Calculated properties

| Formula | Case | Theory | Remark | Result |
|---|---|---|---|---|
| RhF6 + Al(CH3)3 → Rh(CH3)F5 + Al(CH3)2F (gas-phase ligand exchange) | - | transition-state theory with Eckart tunneling on ωB97M-V//ωB97X-D3(BJ) | not checked against measurements; in ωB97M-V at 300 °C it's limited by collisions, so only an upper bound; one step's saddle wasn't found in DFT; overstated, as the saddle lies below the reactants; the pair may be trapped as a complex | log₁₀ of the rate coefficient in cm³ molecule⁻¹ s⁻¹ at 100 °C in the high-pressure limit -9.5; log₁₀ of the rate coefficient in cm³ molecule⁻¹ s⁻¹ at 200 °C in the high-pressure limit -9.5; log₁₀ of the rate coefficient in cm³ molecule⁻¹ s⁻¹ at 300 °C in the high-pressure limit -9.4; log₁₀ of the rate coefficient in cm³ molecule⁻¹ s⁻¹ at 400 °C in the high-pressure limit -9.4 |
| the gas-phase reaction MoO2Cl2 + C6H5OH → MoO(OC6H5)(OH)Cl2 | second reactant: a molecular model of a phenolic hydroxyl; surface modeled: an oxidised carbon mask, or a resist | transition-state theory with Eckart tunneling on r²SCAN-D4//ωB97X-D3(BJ) | not checked against measurements | log₁₀ of the rate coefficient in cm³ molecule⁻¹ s⁻¹ at 100 °C in the high-pressure limit -22.5; log₁₀ of the rate coefficient in cm³ molecule⁻¹ s⁻¹ at 200 °C in the high-pressure limit -21.2; log₁₀ of the rate coefficient in cm³ molecule⁻¹ s⁻¹ at 300 °C in the high-pressure limit -20.3; log₁₀ of the rate coefficient in cm³ molecule⁻¹ s⁻¹ at 400 °C in the high-pressure limit -19.6 |
| gas-phase oxidative addition MoCp2 + CH3OH → MoH(CH3O)Cp2 | - | transition-state theory with Eckart tunneling on r²SCAN-D4//ωB97X-D3(BJ) | the same calculation in ωB97M-V missed its lab check on rates; needs a change of spin, so may be far slower; may be far slower at low pressure | log10 of the singlet-channel high-pressure limiting rate coefficient in cm³ molecule⁻¹ s⁻¹ at 100 °C -19.2; log10 of the singlet-channel high-pressure limiting rate coefficient in cm³ molecule⁻¹ s⁻¹ at 200 °C -18.5; log10 of the singlet-channel high-pressure limiting rate coefficient in cm³ molecule⁻¹ s⁻¹ at 300 °C -17.9; log10 of the singlet-channel high-pressure limiting rate coefficient in cm³ molecule⁻¹ s⁻¹ at 400 °C -17.4 |
| gas-phase formation of Mo(NH2NH)Cl3 and HCl from MoCl4 and N2H4 by protonolysis | - | transition-state theory with Eckart tunneling on PW6B95-D3(BJ)//ωB97X-D3(BJ) | the same calculation in ωB97M-V missed its lab check on rates; overstated, as the saddle lies below the reactants | log₁₀ of the rate coefficient in cm³ molecule⁻¹ s⁻¹ at 100 °C in the high-pressure limit -12.2; log₁₀ of the rate coefficient in cm³ molecule⁻¹ s⁻¹ at 200 °C in the high-pressure limit -12.6; log₁₀ of the rate coefficient in cm³ molecule⁻¹ s⁻¹ at 300 °C in the high-pressure limit -12.8; log₁₀ of the rate coefficient in cm³ molecule⁻¹ s⁻¹ at 400 °C in the high-pressure limit -12.9 |
| the gas-phase protolysis Co(tmeda)Cl2 + HI → Co(tmeda)ClI + HCl | tmeda: tetramethylethylenediamine | transition-state theory with Eckart tunneling on r²SCAN-D4//ωB97X-D3(BJ) | the same calculation in ωB97M-V missed its lab check on rates | log₁₀ of the rate coefficient in cm³ molecule⁻¹ s⁻¹ at 100 °C in the high-pressure limit -13.2; log₁₀ of the rate coefficient in cm³ molecule⁻¹ s⁻¹ at 200 °C in the high-pressure limit -13.3; log₁₀ of the rate coefficient in cm³ molecule⁻¹ s⁻¹ at 300 °C in the high-pressure limit -13.4; log₁₀ of the rate coefficient in cm³ molecule⁻¹ s⁻¹ at 400 °C in the high-pressure limit -13.4 |
| homogeneous gas-phase silylation step TiF4 + SiHCl3 → Ti(SiCl3)F3 + HF | - | transition-state theory with Eckart tunneling on r²SCAN-D4//ωB97X-D3(BJ) | not checked against measurements | log₁₀ of the rate coefficient in cm³ molecule⁻¹ s⁻¹ at 100 °C in the high-pressure limit -42.2; log₁₀ of the rate coefficient in cm³ molecule⁻¹ s⁻¹ at 200 °C in the high-pressure limit -36.3; log₁₀ of the rate coefficient in cm³ molecule⁻¹ s⁻¹ at 300 °C in the high-pressure limit -32.4; log₁₀ of the rate coefficient in cm³ molecule⁻¹ s⁻¹ at 400 °C in the high-pressure limit -29.6 |
| homogeneous gas-phase silylation step Hf(CH3O)4 + SiH4 → Hf(CH3O)3(SiH3) + CH3OH | - | transition-state theory with Eckart tunneling on r²SCAN-D4//ωB97X-D3(BJ) | not checked against measurements | log₁₀ of the rate coefficient in cm³ molecule⁻¹ s⁻¹ at 100 °C in the high-pressure limit -31.4; log₁₀ of the rate coefficient in cm³ molecule⁻¹ s⁻¹ at 200 °C in the high-pressure limit -27.2; log₁₀ of the rate coefficient in cm³ molecule⁻¹ s⁻¹ at 300 °C in the high-pressure limit -24.4; log₁₀ of the rate coefficient in cm³ molecule⁻¹ s⁻¹ at 400 °C in the high-pressure limit -22.4 |
| the gas-phase silylation TiF4 + SiH4 → Ti(SiH3)F3 + HF | - | transition-state theory with Eckart tunneling on CCSD(T)//ωB97X-D3(BJ) | not checked against measurements; its basis overbinds saddles with such heavy atoms, so the barrier is probably too low | log₁₀ of the rate coefficient in cm³ molecule⁻¹ s⁻¹ at 100 °C in the high-pressure limit -41.9; log₁₀ of the rate coefficient in cm³ molecule⁻¹ s⁻¹ at 200 °C in the high-pressure limit -35.6; log₁₀ of the rate coefficient in cm³ molecule⁻¹ s⁻¹ at 300 °C in the high-pressure limit -31.5; log₁₀ of the rate coefficient in cm³ molecule⁻¹ s⁻¹ at 400 °C in the high-pressure limit -28.5 |
| the gas-phase protolysis Ru(C2H5)Cp(CO)2 + HCOOH → Ru(HCOO)Cp(CO)2 + C2H6 | - | transition-state theory with Eckart tunneling on PW6B95-D3(BJ)//ωB97X-D3(BJ) | the same calculation in ωB97M-V missed its lab check on rates; one step's saddle wasn't found in DFT | log₁₀ of the rate coefficient in cm³ molecule⁻¹ s⁻¹ at 100 °C in the high-pressure limit -29.8; log₁₀ of the rate coefficient in cm³ molecule⁻¹ s⁻¹ at 200 °C in the high-pressure limit -26.7; log₁₀ of the rate coefficient in cm³ molecule⁻¹ s⁻¹ at 300 °C in the high-pressure limit -24.6; log₁₀ of the rate coefficient in cm³ molecule⁻¹ s⁻¹ at 400 °C in the high-pressure limit -23.1 |
| BCl3 + BH3 → BHCl2 + BH2Cl (gas-phase ligand exchange) | - | transition-state theory with Eckart tunneling on CCSD(T)//ωB97X-D3(BJ) | not checked against measurements; overstated, as the saddle lies below the reactants | log₁₀ of the rate coefficient in cm³ molecule⁻¹ s⁻¹ at 100 °C in the high-pressure limit -12.9; log₁₀ of the rate coefficient in cm³ molecule⁻¹ s⁻¹ at 200 °C in the high-pressure limit -12.9; log₁₀ of the rate coefficient in cm³ molecule⁻¹ s⁻¹ at 300 °C in the high-pressure limit -12.8; log₁₀ of the rate coefficient in cm³ molecule⁻¹ s⁻¹ at 400 °C in the high-pressure limit -12.8 |
| abstraction ReCl5(g) + H(g) → ReCl4(g) + HCl(g) | - | transition-state theory with Eckart tunneling on CCSD(T)//ωB97X-D3(BJ) | not checked against measurements; strong spin-orbit coupling is left out; its basis overbinds saddles with such heavy atoms, so the barrier is probably too low | log₁₀ of the rate coefficient in cm³ molecule⁻¹ s⁻¹ at 100 °C in the high-pressure limit -12.6; log₁₀ of the rate coefficient in cm³ molecule⁻¹ s⁻¹ at 200 °C in the high-pressure limit -12.3; log₁₀ of the rate coefficient in cm³ molecule⁻¹ s⁻¹ at 300 °C in the high-pressure limit -12.1; log₁₀ of the rate coefficient in cm³ molecule⁻¹ s⁻¹ at 400 °C in the high-pressure limit -11.9 |
| the gas-phase oxidative addition Ni(CO)3 + H2 → NiH2(CO)3 | - | transition-state theory with Eckart tunneling on PW6B95-D3(BJ)//ωB97X-D3(BJ) | the same calculation in ωB97M-V missed its lab check on rates; may be far slower at low pressure | log₁₀ of the rate coefficient in cm³ molecule⁻¹ s⁻¹ at 100 °C in the high-pressure limit -34.6; log₁₀ of the rate coefficient in cm³ molecule⁻¹ s⁻¹ at 200 °C in the high-pressure limit -29.7; log₁₀ of the rate coefficient in cm³ molecule⁻¹ s⁻¹ at 300 °C in the high-pressure limit -26.5; log₁₀ of the rate coefficient in cm³ molecule⁻¹ s⁻¹ at 400 °C in the high-pressure limit -24.3 |